First-principles data

When Al3NPAs [Imm2] is calculated with DFT (PBEsol) (remark: without LO-TO splitting), the highest-frequency Γ mode without LO–TO splitting is 509 cm-1.